DFT results

* SiO2 on Si0.75Ge0.25(001) strained to Si, O atom (bonded to 1 H at 1.05 Å and 2 Si at 1.72 to 1.73 Å; bonded to the added H; 4.2 Å into the amorphous SiO2 from the interface) at interstitial H (charge +1; 4.8 Å into the amorphous SiO2 from the interface) in a stack: HSE06 (remark: one small model of the interface; the alloy is an ordered stand-in) IAO atomic charge of oxygen in the electronic ground state -0.79 e
* Al₂O₃-covered GaN(0001), added O atom (bonded to 3 Ga at 1.91 Å; 1.2 Å into the GaN from the interface at the N face (000-1) of GaN) at an N dangling bond (backed by three Ga) with O in place of the N (charge 0; 1.2 Å into the GaN from the interface at the N face (000-1) of GaN) in a stack: HSE06 (remark: one small model of the interface; the glass has partly ordered) IAO atomic charge of oxygen in the electronic ground state -0.74 e
* amorphous Al₂O₃ film on amorphous InGaZn₄O₇, O atom (bonded to 1 Ga at 1.86 Å and 3 Zn at 2.00 to 2.11 Å; 3.3 Å from the defect's centre; 4.2 Å into the amorphous InGaZn4O7 from the interface) at an O vacancy (charge +2; 1.0 Å into the amorphous InGaZn4O7 from the interface) in a stack: HSE06 (remark: one small model of the interface; includes a wider rearrangement of the stack) IAO atomic charge of oxygen in the electronic ground state -1.15 e
* amorphous-Al₂O₃/β-Ga₂O₃(2̄01) stack, O atom (bonded to 2 Al at 1.85 to 1.93 Å and 2 Ga at 2.09 to 2.23 Å; 2.7 Å from the defect's centre; 1.2 Å into the amorphous Al2O3 from the interface) at interstitial H (charge +1; 0.1 Å into the amorphous Al2O3 from the interface) in a stack: HSE06 (remark: one small model of the interface; the glass has partly ordered) IAO atomic charge of oxygen in the electronic ground state -0.81 e
* amorphous SiO₂ film on amorphous InGaZnO₄, O atom (bonded to 2 Zn at 1.98 to 2.00 Å and 2 In at 2.19 Å; 2.7 Å from the defect's centre; 6.4 Å into the amorphous InGaZnO4 from the interface) at interstitial O (charge -2; 4.4 Å into the amorphous InGaZnO4 from the interface) in a stack: HSE06 (remark: one small model of the interface; atoms move off their sites) IAO atomic charge of oxygen in the electronic ground state -1.12 e
* SiO₂/4H-SiC(11̄00), O atom (bonded to 1 C at 1.45 Å and 1 Si at 1.63 Å with an angle of 118°; 2.6 Å from the defect's centre; 1.0 Å into the amorphous SiO2 from the interface) at a Si dangling bond (backed by three C) (charge -1; 0.2 Å into the 4H-SiC from the interface) in a stack: HSE06 (remark: one small model of the interface) IAO atomic charge of oxygen in the electronic ground state -0.66 e
* SiO₂/Si(110) stack, O atom (bonded to 1 P at 1.59 Å and 1 Si at 1.60 Å with an angle of 166°; bonded to the added P; 4.0 Å into the amorphous SiO2 from the interface) at a Si dangling bond (backed by three O) with P in place of the Si (charge 0; 4.3 Å into the amorphous SiO2 from the interface) in a stack: HSE06 (remark: one small model of the interface) IAO atomic charge of oxygen in the electronic ground state -0.88 e
* a-HfO₂/ML-WS₂, O atom (bonded to 1 O at 1.44 Å and 1 Hf at 2.02 Å with an angle of 107°; 0.0 Å from the defect's centre; 2.5 Å into the amorphous HfO2 from the interface) at an O dangling bond (backed by one Hf) (charge +1; 2.5 Å into the amorphous HfO2 from the interface) in a stack: HSE06 on HSE06+D3(BJ) geometries (remark: one small model of the interface; atoms move off their sites) IAO atomic charge of oxygen in the electronic ground state -0.44 e